Simulation summary

[HSE06] 4H-carborundum, carbon-site phosphorus, lattice site of multiplicity 2 and Wyckoff letter a, bonded to 4 Si, bond lengths averaging 1.89 Å (remark: a less sure level; may be too deep; the host's gap may be too narrow; this method missed its lab check): (+/0) charge transition level above the VBM = 3.08 eV, donor ionization energy (+/0) = 0.05 eV; vs expt.: SiC (4H, P63mc): defect level below the conduction band = 93 meV (for P, 300 K, donor, cubic site), defect level below the conduction band = 120 meV (for P, donor, cubic site)
[ωB97M-V//ωB97X-D3(BJ)] gaseous InH2(NHMe), name: dihydrido(methylamido)indium (remark: not checked against measurements): vertical ionization energy = 8.40 eV, adiabatic ionization potential = 7.83 eV, EA_adiab = 0.32 eV, vertical detachment energy of the anion = 1.07 eV